the aqueous cleavage of the Ga-N bond of GaCl2(H2O)-NH2 (a cluster model of GaN) by H3PO4, 3 further explicit waters, etchant at 1 mol/L, a path on which the metal first binds the new group by r²SCAN-D4/SMD//B3LYP-D4 (remark: this method missed its lab check; the metal has fewer neighbors than in many solids, so may react far more easily than its film; the metal may hold too few waters; ωB97M-V's barriers on metals are below measured ones) → Gibbs energy barrier at 25 °C (largest rise from the reactants or any minimum reached first) 44.9 kJ/mol, log10 of the Eyring rate per bond in s⁻¹ (25 °C, 1 mol/L of etchant) 4.9
breaking of the Hf-O bond by HF(aq) in hafnium silicate modeled as the cluster Hf(OH)3-OSi(OH)3, explicit solvation by 3 further H2O, 1 mol dm⁻³ etchant, mechanism in which the metal first coordinates the new ligand by ωB97M-V/C-PCM//B3LYP-D4 (remark: this method missed its lab check; the metal has fewer neighbors than in many solids, so may react far more easily than its film; the metal may hold too few waters; ωB97M-V's barriers on metals are below measured ones; forms with a further bridge, which can be much lower, were left out) → Gibbs energy barrier at 25 °C (largest rise from the reactants or any minimum reached first) 53.4 kJ/mol, log10 of the Eyring rate per bond in s⁻¹ (25 °C, 1 mol/L of etchant) 3.4
the aqueous cleavage of the Si-Si bond of Si(OH)2-Si on an edge of a ten-atom cage cut from silicon and capped with H, as on a (100) face (a cluster model of silicon) by HF2⁻, 3 further explicit waters, etchant at 1 mol/L, an alternative to the lowest path found, associative path by ωB97M-V/C-PCM//B3LYP-D4 (remark: this method missed its lab check) → Gibbs energy barrier at 25 °C (largest rise from the reactants or any minimum reached first) 66.4 kJ/mol
aqueous cleavage of the Ge-F bond of Ge(OH)3-F by F⁻, 3 extra explicit H2O, [etchant] = 1 M, associative pathway by LC-ωPBE-D3(BJ)/SMD//B3LYP-D4 (remark: this method missed its lab check) → Gibbs energy barrier at 25 °C (largest rise from the reactants or any minimum reached first) 34.4 kJ/mol, log10 of the Eyring rate per bond in s⁻¹ (25 °C, 1 mol/L of etchant) 6.8
breaking of the Ge-O bond in a cluster model of GeO2, Ge(OH)3-OGe(OH)3, on reaction with HF in the aqueous phase, 4 extra explicit H2O, [etchant] = 1 M, associative pathway by LC-ωPBE-D3(BJ)/SMD//B3LYP-D4 (remark: this method missed its lab check) → Gibbs energy barrier at 25 °C (largest rise from the reactants or any minimum reached first, even off the path) 40.7 kJ/mol, log10 of the Eyring rate per bond in s⁻¹ (25 °C, 1 mol/L of etchant) 5.7
the aqueous oxidation of the Si-Si bond of SiH-Si at a corner of a ten-atom cage cut from silicon and capped with H, as on a (111) face (a cluster model of silicon) by H2O2 with F⁻, 3 further explicit waters, etchant at 1 mol/L, its parts already together, multistep oxidation by LC-ωPBE-D3(BJ)/SMD//B3LYP-D4 (remark: this method missed its lab check) → Gibbs energy barrier at 25 °C (largest rise from the reactants or any minimum reached first) 130.9 kJ/mol, log10 of the Eyring rate per bond in s⁻¹ (25 °C, 1 mol/L of preassociated etchant) -10.1
H3O⁺-assisted cleavage of the Si–O bond by H3PO4 in water for the Si(OSiH3)3-OH cluster model of SiO2, 1 M pre-complexed etchant, +3 explicit H2O, associative route by ωB97M-V/SMD//B3LYP-D4 (remark: this method missed its lab check) → Gibbs energy barrier at 25 °C (largest rise from the reactants or any minimum reached first) 67.6 kJ/mol, log10 of the Eyring rate per bond in s⁻¹ (25 °C, 1 mol/L of preassociated etchant) 1.0
Si–F bond cleavage in Si(OH)3-F via acid hydrolysis with H3O⁺ in water, without additional explicit water molecules, etchant 1 mol L⁻¹, associative route by ωB97M-V/C-PCM//B3LYP-D4 (remark: this method missed its lab check; with so few waters the barrier may be far off) → Gibbs energy barrier at 25 °C (largest rise from the reactants or any minimum reached first) 128.9 kJ/mol, log10 of the Eyring rate per bond in s⁻¹ (25 °C, 1 mol/L of etchant) -9.8
the aqueous cleavage of the Hf-N bond of Hf(OH)3-NH2 (a cluster model of the oxidised surface of a nitride of Hf) by HF with H3O⁺, 3 further explicit waters, etchant at 1 mol/L, its parts already together, a path on which the metal first binds the new group by LC-ωPBE-D3(BJ)/SMD//B3LYP-D4 (remark: this method missed its lab check; the metal has fewer neighbors than in many solids, so may react far more easily than its film; the metal may hold too few waters; ωB97M-V's barriers on metals are below measured ones) → Gibbs energy barrier at 25 °C (largest rise from the reactants or any minimum reached first) 45.0 kJ/mol, log10 of the Eyring rate per bond in s⁻¹ (25 °C, 1 mol/L of preassociated etchant) 4.9
cleavage of the Si–O bond by aqueous F⁻ in the Si(OSiH3)F2-OSiH3 cluster model of SiO2, 6 extra explicit H2O, [etchant] = 1 M, associative pathway by PBE0-D3(BJ)/SMD//B3LYP-D4 (remark: this method missed its lab check) → Gibbs energy barrier at 25 °C (largest rise from the reactants or any minimum reached first) 44.8 kJ/mol, log10 of the Eyring rate per bond in s⁻¹ (25 °C, 1 mol/L of etchant) 4.9
wet-etch step in which aqueous OH⁻ breaks the Si-Ge bond of the SiGe cluster model SiH2(GeH3)-GeH3, 6 extra explicit H2O, [etchant] = 1 M, associative pathway by r²SCAN-D4/SMD//B3LYP-D4 (remark: this method missed its lab check; ωB97M-V's barriers for Ge and SiGe are far above those from measured etch rates) → Gibbs energy barrier at 25 °C (largest rise from the reactants or any minimum reached first) 54.6 kJ/mol, log10 of the Eyring rate per bond in s⁻¹ (25 °C, 1 mol/L of etchant) 3.2
the aqueous oxidation of the Si-Si bond of Si(SiH3)2F-SiH3 (a cluster model of silicon) by peracetic acid with HF, 3 further explicit waters, etchant at 1 mol/L, its parts already together, multistep oxidation by r²SCAN-D4/SMD//B3LYP-D4 (remark: this method missed its lab check) → Gibbs energy barrier at 25 °C (largest rise from the reactants or any minimum reached first) 39.0 kJ/mol, log10 of the Eyring rate per bond in s⁻¹ (25 °C, 1 mol/L of preassociated etchant) 6.0
hydrolytic cleavage of the Si-O linkage of Si(CH2OH)(OH)2-OSiH3 by water, assisted by H3PO4(aq) (cluster model, low-k film or silane monolayer), 3 extra explicit H2O, [etchant] = 1 M, associative pathway by PBE0-D3(BJ)/SMD//B3LYP-D4 (remark: this method missed its lab check) → Gibbs energy barrier at 25 °C (largest rise from the reactants or any minimum reached first) 68.6 kJ/mol, log10 of the Eyring rate per bond in s⁻¹ (25 °C, 1 mol/L of etchant) 0.8
aqueous Ge–Si hydrolysis (cluster: GeH(SiH3)2-SiH3, model for: SiGe, reagent: H2O, assisting species: NH3), plus 3 explicit H2O, etchant conc. 1 M, proceeding directly with no adduct on a path other than the lowest found by LC-ωPBE-D3(BJ)/SMD//B3LYP-D4 (remark: this method missed its lab check; ωB97M-V's barriers for Ge and SiGe are far above those from measured etch rates) → Gibbs energy barrier at 25 °C (largest rise from the reactants or any minimum reached first) 181.6 kJ/mol
aqueous Ge–Si hydrolysis (cluster: Ge(SiH3)2(OH)-SiH3, model for: SiGe, reagent: H2O, assisting species: NH3), plus 3 explicit H2O, etchant conc. 1 M, proceeding directly with no adduct on a path other than the lowest found by ωB97M-V/SMD//B3LYP-D4 (remark: this method missed its lab check; rough, as a constrained structure stands in for a saddle; ωB97M-V's barriers for Ge and SiGe are far above those from measured etch rates) → Gibbs energy barrier at 25 °C (largest rise from the reactants or any minimum reached first) 126.1 kJ/mol
the aqueous cleavage of the Si-N bond of Si(NH2)2(OH)-NH2 (a cluster model of silicon nitride) by water (helped by NH3), 3 further explicit waters, etchant at 1 mol/L, direct path with no adduct by r²SCAN-D4/SMD//B3LYP-D4 (remark: this method missed its lab check; ωB97M-V's Si-N barriers are far below those from measured etch rates) → Gibbs energy barrier at 25 °C (largest rise from the reactants or any minimum reached first) 48.5 kJ/mol, log10 of the Eyring rate per bond in s⁻¹ (25 °C, 1 mol/L of etchant) 4.3
the aqueous cleavage of the Si-O bond of Si(CH3)2-O in the ring Si(CH3)2O(SiH2O) (a cluster model of a low-k organosilicate) by F⁻, 3 further explicit waters, etchant at 1 mol/L, associative path by ωB97M-V/C-PCM//B3LYP-D4 (remark: this method missed its lab check) → Gibbs energy barrier at 25 °C (largest rise from the reactants or any minimum reached first) 39.4 kJ/mol, log10 of the Eyring rate per bond in s⁻¹ (25 °C, 1 mol/L of etchant) 5.9
Si-N bond breaking by H2O (H3PO4-assisted, aqueous, Si3N4 cluster model SiF3-NHSiF3), 3 additional explicit water molecules, 1 M etchant, associative pathway, not the lowest path found by ωB97M-V/C-PCM//B3LYP-D4 (remark: this method missed its lab check; rough, as a constrained structure stands in for a saddle; ωB97M-V's Si-N barriers are far below those from measured etch rates) → Gibbs energy barrier at 25 °C (largest rise from the reactants or any minimum reached first) 43.4 kJ/mol
the aqueous cleavage of the Si-O bond of Si(OH)2-O in the ring Si(OH)2O(SiH2O) (a cluster model of strained SiO2) by H2PO4⁻, 3 further explicit waters, etchant at 1 mol/L, associative path by PBE0-D3(BJ)/SMD//B3LYP-D4 (remark: this method missed its lab check) → Gibbs energy barrier at 25 °C (largest rise from the reactants or any minimum reached first) 10.0 kJ/mol, log10 of the Eyring rate per bond in s⁻¹ (25 °C, 1 mol/L of etchant) 11.0
the aqueous cleavage of the Si-P bond of SiH2(OH)-PH2 (a cluster model of phosphorus-doped silicon) by F⁻ with NH4⁺, 3 further explicit waters, etchant at 1 mol/L, its parts already together, associative path by ωB97M-V/SMD//B3LYP-D4 (remark: this method missed its lab check) → Gibbs energy barrier at 25 °C (largest rise from the reactants or any minimum reached first) 43.1 kJ/mol, log10 of the Eyring rate per bond in s⁻¹ (25 °C, 1 mol/L of preassociated etchant) 5.2
oxidative attack of aqueous HO2⁻ on the Si–Ge bond of the Si(OH)F2–GeH3 cluster model of SiGe, 3 more waters included explicitly, 1 mol dm⁻³ etchant, oxidation proceeds stepwise by r²SCAN-D4/SMD//B3LYP-D4 (remark: this method missed its lab check; another of the molecules may react from a side branch more easily; rough, as its top isn't a saddle; ωB97M-V's barriers for Ge and SiGe are far above those from measured etch rates) → Gibbs energy barrier at 25 °C (largest rise from the reactants or any minimum reached first) 42.6 kJ/mol, log10 of the Eyring rate per bond in s⁻¹ (25 °C, 1 mol/L of etchant) 5.3
the aqueous cleavage of the Si-H bond of Si-H at a corner of a ten-atom cage cut from silicon and capped with H, as on a (111) face (a cluster model of silicon) by water (helped by NH3), 3 further explicit waters, etchant at 1 mol/L, associative path by ωB97M-V/C-PCM//B3LYP-D4 (remark: this method missed its lab check) → Gibbs energy barrier at 25 °C (largest rise from the reactants or any minimum reached first) 129.1 kJ/mol, log10 of the Eyring rate per bond in s⁻¹ (25 °C, 1 mol/L of etchant) -9.8
the aqueous cleavage of the Si-Si bond of SiH2F-SiH3 (a cluster model of silicon) by F⁻ with NH4⁺, 3 further explicit waters, etchant at 1 mol/L, its parts already together, associative path by ωB97M-V/C-PCM//B3LYP-D4 (remark: this method missed its lab check) → Gibbs energy barrier at 25 °C (largest rise from the reactants or any minimum reached first) 64.3 kJ/mol, log10 of the Eyring rate per bond in s⁻¹ (25 °C, 1 mol/L of preassociated etchant) 1.5
H3O⁺-assisted acid hydrolysis of the Ge-Ge σ bond in GeH(GeH3)2-GeH3 in water (cluster model of germanium), plus 3 explicit H2O, etchant conc. 1 M, proceeding directly with no adduct on a path other than the lowest found by LC-ωPBE-D3(BJ)/SMD//B3LYP-D4 (remark: this method missed its lab check; ωB97M-V's barriers for Ge and SiGe are far above those from measured etch rates) → Gibbs energy barrier at 25 °C (largest rise from the reactants or any minimum reached first) 200.5 kJ/mol